Compound	Symmetry	Method	Surface energy γ [J/m²]
ZrGe(210) surface	Pnma	r²SCAN	1.21